Computed values

compound, symmetry, case, method, remark, result
GeC (germanium carbide), "P63/mmc, No. 194", -, LDA, -, calculated smallest direct gap 1.356 eV
SnGe2Si7, R3m, +1.5% biaxial strain in the (0001) plane, PBE, -, "energy relative to the unstrained cell 5.286 meV/atom; mean in-plane stress, positive in tension 2.505 GPa"
BN, P-6m2, "+2% biaxial strain in the (0001) plane, other dimensions held", GFN1-xTB (tight binding), doubtful, hole mass (harmonic mean over directions) 1.926 m_e
GeF2, P212121, +4.5% uniaxial strain along [001], PBE, -, hole mass (harmonic mean over directions) 2.422 m_e